First-principles data

Crystal; Space group; Case; Theory; Bulk modulus K [GPa]
Hf4InC3; P6_3/mmc; -; MACE-MPA-0 (machine-learned potential); 185
TaNbNiAl; F-43m; -; r2SCAN meta-GGA; 164
RbLiHgTe2; I-4m2; -; DFT-LDA; 26
Ga4AlAs5; I-4; -; GGA-PBEsol; 71
MnFe4Al3; P4/mmm; -; PET-OMat-S (machine-learned potential); 174
Zr3MnAl3Si2; P-62m; -; HSE06 hybrid DFT; 137
Pt2NiAgCo8; P2/m; -; MACE-MPA-0 (machine-learned potential); 199
Ti2RuNi2Si5; I4mm; I4mm order with 69% unlike pairs; GGA-PBEsol; 177